When Co<sub>5</sub>CuAl<sub>4</sub> in P4/mmm (at 2.5 GPa) is calculated with PBEsol+SOC, the density of states N(E) averaged over approximately E<sub>F</sub> ± 0.2 eV is 0.691 states/eV per atom, the maximum local spin moment is 0.408 μ_B and the maximum on-site orbital magnetic moment (absolute value) is 0.021 μ_B.
We ran HISS on C<sub>12</sub>H<sub>16</sub>Cl<sub>4</sub>N<sub>2</sub>O<sub>6</sub>Pt in P-1 (at 8 GPa) and found that its calculated bandgap is 2.7 eV.
We ran PET-OMat-S (machine-learned potential) on Ru<sub>3</sub>CuPtNi<sub>7</sub> in Pmmm and found that its Voigt–Reuss–Hill shear modulus is 80.54 GPa, its E<sub>Hill</sub> is 213.8 GPa, its Poisson's ratio (Voigt–Reuss–Hill average) is 0.327, its longitudinal wave velocity of the polycrystalline aggregate is 5.318 km/s, its polycrystalline transverse sound velocity is 2.695 km/s and its Θ<sub>D</sub> (elastic) is 391.3 K.
We ran GGA-PBEsol on NaCl-type neptunium monosulfide (+0.8% biaxial strain in the (001) plane) (remark: doubtful) and found that its strain energy E<sub>s</sub> is 2.200 meV/atom.